crystal	space group	functional	formation energy [eV/atom]
Zr2NbGe2	P4/mbm	r2SCAN	-0.83
Ba5Sb4	Cmce	r2SCAN	-1.31
NbVO5	P4/n	r²SCAN+U+rVV10	-2.64
Bi4Te2Se	P-3m1	r²SCAN+D4	-0.20